Calculated properties

According to DFT-LDA, InGaSe₃ (Cm) has an average volume per atom of 24 Å3/atom.